Q: What does GGA-PBEsol give for orthorhombic Sn2ZrTiO6 in Pmm2?
A: The energy of formation is -2.45 eV/atom.

Q: What does LAK give for monoclinic CdZn3O4 in Cm?
A: The mean electron mass is 0.17 m_e.

Q: What does PBE+D3(BJ) give for monoclinic HfPtSe4 in P2/m?
A: The volume is 22.4 Å³/atom.

Q: What does GGA-PBEsol give for tetragonal K3NbO8 in I-42m ((110) in-plane biaxial strain of +2%)?
A: The strain normal to the (110) plane is -1.627 %.